Formula	Symmetry	Case	Theory	Result
Ti3NbO8	P2/m	+3% equibiaxial strain in (100), other strain components zero	rVV10	E_strained − E_unstrained 27.71 meV/atom; mean in-plane stress (negative in compression) 12.22 GPa
Sr2ZrSnO6	I4/m	+2% (110) biaxial strain	rigid-ion Morse (force field)	E_strained − E_unstrained 11.78 meV/atom; mean in-plane stress (negative in compression) 6.541 GPa
CaRh2O4	Fd-3m	+1.5% uniaxial strain along [111]	SevenNet-l3i5 (machine-learned potential)	E_strained − E_unstrained 1.126 meV/atom; applied uniaxial stress (σ > 0 for tension) 1.870 GPa
double perovskite Ba2ScNbO6	-	+1.6% (001) biaxial strain	SCAN	E_strained − E_unstrained 6.587 meV/atom; mean in-plane stress (negative in compression) 5.002 GPa
SrCaTi2O6	I-42m	+1.5% shear strain between [100] and [001]	DFT-PBEsol	E_strained − E_unstrained -0.388 meV/atom; shear stress 1.292 GPa
La2Y2Lu2O9	P3m1	-1.2% uniaxial strain along [0001]	MACE-MPA-0 (machine-learned potential)	E_strained − E_unstrained 0.739 meV/atom; applied uniaxial stress (σ > 0 for tension) -1.363 GPa
dolomite-type SrB2SnO6	R-3	+2% biaxial strain in the (0001) plane	DFT-PBE	E_strained − E_unstrained 6.489 meV/atom; mean in-plane stress (negative in compression) 4.403 GPa
3R-tungsten(IV) sulfide	R3m	shear strain of +1.2% between the [1-100] and [0001] directions	GFN1-xTB (tight binding)	E_strained − E_unstrained 0.115 meV/atom; shear stress 0.187 GPa